Calculated properties

Within rev-vdW-DF2//r2SCAN+rVV10, the reaction O-H* + Hf(NMe2)4 → O-Hf(NMe2)3* + HNMe2 (first ligand exchange) on 4H-SiC(0001), with one OH on each top Si atom (0.98 nm² cell) (remark: not checked against measurements; on the hexagonally stacked one of this polytype's two terraces; other bonds change too) is found to have a reaction energy (from the separated reactants to the separated products) of -2.12 eV and a reaction energy (from the separated reactants to the adsorbed products, before desorption) of -1.57 eV.
Within r2SCAN+rVV10//rev-vdW-DF2, dissociation of adsorbed SiClF2 into SiF2* and Cl* on Si-terminated CoSi2(111) (remark: not checked against measurements) is found to have a reaction energy (each species adsorbed separately) of 0.11 eV.
The etch step Br2(g) → Br (on 1 Ge) + Br (on 1 Si) (Br2 breaking its Br-Br bond) on bare Si0.5Ge0.5(100), with buckled dimers (p(2×2)) (1.22 nm² cell) was studied in RPBE//r2SCAN+rVV10 (remark: not checked against measurements; one random arrangement of the alloy), where its reaction energy (from the separated reactants to the product) equals -3.41 eV.
the elementary step SiBr2* + * → SiBr* + Br* on C54-TiSi2(111) with Si termination was studied in optB88-vdW//rev-vdW-DF2 (remark: not checked against measurements), where its reaction energy (each species adsorbed separately) equals 0.09 eV.
Within rev-vdW-DF2//r2SCAN+rVV10, the reaction Si-H* + SiH3Cl → Si-SiH3* + HCl on Si(110) covered by a monolayer of hydrogen (one atom bound to each uppermost Si) (1.25 nm² cell) (remark: not checked against measurements) is found to have a reaction energy (from the separated reactants to the adsorbed products) of 0.50 eV, a reaction energy (from the separated reactants to the separated products) of 0.64 eV and a desorption energy of the gaseous product of 0.15 eV.
The reaction Ru(chd)(CO)3 → Ru(chd)(CO)2* + CO* (Ru(chd)(CO)3 = tricarbonyl(1,3-cyclohexadiene)ruthenium) on bare TiN(100) (1.16 nm² cell) was studied in optB88-vdW//r2SCAN+rVV10 (remark: not checked against measurements), where its reaction energy (from the separated reactants to the adsorbed products, with the surface annealed) equals -1.36 eV.
Within rev-vdW-DF2//r2SCAN+rVV10, the reaction Ta(NMe2)5 → Ta(NMe2)4* + NMe2* (Ta(NMe2)5 = pentakis(dimethylamido)tantalum) at a full inhibitor layer of acetylacetone (enol) (bound by Hacac → C5H7O2* + ½ H2; 2.5 per nm²), less one molecule per cell, on clean (0001) surface of ruthenium (1.57 nm² cell) (remark: not checked against measurements; a product has no bond to the surface, and might desorb) is found to have a reaction energy (from the separated reactants to the adsorbed products) of 0.23 eV.
Within RPBE//rev-vdW-DF2, the reaction CH3CHCH2* → CH3CHCH* + H* on Si-terminated PtSi(011) (axes b < a < c) (remark: not checked against measurements) is found to have a reaction energy (each species adsorbed separately) of 0.11 eV.